DFT results

According to transition-state theory on optB88-vdW//r2SCAN+rVV10, (cyclopentadienyl)tris(dimethylamido)hafnium adsorbed on a full inhibitor layer of butyltrihydroxysilane (bound by Si(nBu)(OH)3 + OH* → SiC4H11O3* + H2O; 4.2 per nm²) on amorphous HfO2 surface bearing 6.7 OH groups per nm² (1.19 nm² cell, gas at 10 Pa) (remark: not checked against measurements; one patch of a glass that a learned potential made; the reference layer relaxed to a lower form; with estimated vibrations) has a log10 of the fractional coverage of physisorbed or chemisorbed intact molecules in equilibrium with the gas at 250 °C, not counting reactions of -5.5.
At the optB88-vdW//rev-vdW-DF2 level, the Ru(CH3)Cl(CO)3* + H* -> RuCl(CO)3* + CH4* step on the Al-terminated RuAl(100) slab (remark: the same calculation in rev-vdW-DF2 missed its lab check) shows an energy barrier measured from the isolated adsorbed reactants of 1.05 eV.
According to r2SCAN+rVV10, a Si dangling bond (backed by two Si and one Ge, a model of the Pb1 centre) near the interface of SiO2 on biaxially strained Si0.75Ge0.25(001) (in-plane lattice constant of Si) (1.0 Å into the Si0.75Ge0.25 from interface 1, total charge 0, reaction: Si-H + H2O → Si-OH + H2) (remark: one path at one site in one model; not checked against measurements) has an ETS − EIS of 2.05 eV.
At the r2SCAN+rVV10 level, the reaction ZnCl2(PMe3)* + 2 H* (on O) → Zn vacancy holding 2 H + ZnCl2(PMe3)(g) at a top Zn atom (originally bonded to 3 O) on adsorbate-free wurtzite ZnO(10-10) (1.34 nm² cell) (remark: not checked against measurements; a state may be metastable) shows a desorption energy of the volatile etch product of 3.40 eV.
According to r2SCAN+rVV10, SiMe3Cl adsorbed on GaN(0001), with NH2 on three in four of the top Ga atoms and NH3 on the rest (coverage 0.95 per nm², intact) (remark: the slab has an unscreened polarization field) has a smallest interatomic distance between non-bonded adsorbate Cl and surface H atoms of 2.83 Å and a largest change in d(Si–Cl) from the free to the adsorbed molecule of 0.016 Å.
At the r²SCAN level, an O atom (bonded to 3 Ga; to 4 Ga without the defect; 3.62 Å from the defect) at interstitial H (charge -1; as a hydroxyl; nearest metals Ga at 2.3 Å, Zn at 2.5 Å, Zn at 2.8 Å, Zn at 2.9 Å and Zn at 3.0 Å) in amorphous Ga-Zn oxide (Ga:Zn = 1:1) (remark: not checked against measurements; a learned potential made the glass; metals trap two of the electrons, and in HSE06 such forms are almost never as stable as charge +1; includes a lasting rearrangement of the glass; without the cell's charged background, about 0.2 eV higher per unit of positive charge; with the core hole its sign may differ) shows an initial-state O 1s core-level binding energy shift relative to the O average in the defect-free film of 0.60 eV and a defect-induced initial-state shift in the O 1s binding energy of the same atom of 0.10 eV.
According to r²SCAN, a carbon–boron defect pair (CSi–BSi) in α-quartz SiO2 [No. 154] (charge 0, C1 symmetry) has a defect bond length d_C-O (shortest) of 1.199 Å, a ⟨d(B–O)⟩ over 3 O neighbors of the defect B of 1.368 Å and a net spin magnetic moment of 1 Bohr magnetons.
According to CCSD(T)//ωB97X-D3(BJ), the gas-phase dissociative ionization e⁻ + GaMe(nBu) → Ga(nBu) + CH3⁺ + 2 e⁻ (remark: not checked against measurements) has a thermochemical threshold at 0 K of 11.23 eV.
At the LC-ωPBE-D3(BJ)/SMD//B3LYP-D4 level, the oxidative attack of Cl2 on the Si–Ge bond of the Si(GeH3)(OH)2–GeH3 cluster model of SiGe in water (3 further explicit waters, etchant at 1 mol/L, one-step oxidation) (remark: this method missed its lab check; the change with temperature is unreliable; ωB97M-V's barriers for Ge and SiGe are far above those from measured etch rates) shows a log10 of the Eyring rate constant per bond (s⁻¹) at 80 °C and 1 M etchant of -2.2.
According to r²SCAN, one additional F atom incorporated in an amorphous WSi2 matrix (in one cell, at the most stable site, with nearby atoms Si 1.73, Si 2.36, Si 2.45 Å away) (remark: a learned potential made the glass) has a F vibrational frequency (frozen host, lowest of three modes) of 244 cm-1, a ν2 of F (fixed host, ν1 ≤ ν2 ≤ ν3) of 286 cm-1 and an ω_max of the three F vibrational modes in the frozen-host approximation of 455 cm-1.
At the r2SCAN+rVV10 level, the reaction Si-O + HCl → Si-Cl + H-O of one molecule with one Si-O bond in a-Si2N2O (at one 1.63 Å bond picked for a low transition state, with the attacked Si bonded to 3 O and 1 N, and the leaving O to 2 Si at an angle of 122° to the bond, with the molecule beside it, before it reacts) (remark: a learned potential made the glass) shows a distance between the attacked Si and the leaving O of 1.63 Å, a distance between the attacked Si and the Cl of the molecule of 3.28 Å, a distance of the transferred hydrogen atom from the molecule's chlorine atom of 1.32 Å and a distance between the leaving O and the transferred H of 3.49 Å.
At the RPBE on rescaled rev-vdW-DF2 geometries level, Ta(110) with one Ta atom 2.2 Å below the surface replaced by Sn (remark: the same calculation in rev-vdW-DF2 missed its lab check on pure metals) shows a substitutional defect formation energy with chemical potentials from solid α-Sn and solid Ta of 0.46 eV and a segregation energy relative to the equivalent site 4.6 Å below the surface (negative if this site is favored) of 0.53 eV.
According to r2SCAN-D4//PBE0-D3(BJ), the gas-phase reaction Ir(triaz)3 → Ir(triaz)2 + triaz (triaz: 1,3-diisopropyltriazenido) (remark: not checked against measurements) has an enthalpy of bond dissociation at 298 K of 268.2 kJ mol⁻¹.
According to HSE06-D3(BJ)//r2SCAN+rVV10, the etch step (*Si)GeI3 + H(g) → *Si• + GeHI3(g) (H• breaking the last Ge-Si back bond, from the Ge side) on Si(111) terminated with one H per outermost Si atom (1.15 nm² cell) (remark: this method missed its lab check on barriers; semilocal DFT tends to lower or remove radicals' barriers) has an Ea from the adsorbed state of 0.23 eV and a transition-state energy relative to the separated reactants of 0.21 eV.
According to TASK on r2SCAN+rVV10 geometries, a short-circuited TiN(111)/Al0.67Sc0.33N(0001)/TiN(111) capacitor with a wurtzite film and Ti-terminated electrodes (6 cation planes thick, ordered alloy with zigzag chains of the rarer cation, rock-salt TiN strained to fit the film, abrupt single-domain model) (remark: the same calculation in HSE06 missed its lab check; the electrode is strained by up to 5.6%; the film is so thin that its interfaces distort its middle) has an n-type SBH (polarization away from the interface) of 0.65 eV, an electron SBH at the interface on the head side of the polarization vector of 2.13 eV, a hole injection barrier at the electrode from which the polarization points away of 3.25 eV and a depth of the valence-band maximum below the electrode Fermi level (P toward the interface) of 1.77 eV.
According to B2GP-PLYP-D3(BJ)//ωB97X-D3(BJ), the gas-phase DEA reaction RuF(CO) + e⁻ → Ru(CO) + F⁻ (remark: not checked against measurements) has a thermochemical threshold at 0 K of 0.85 eV.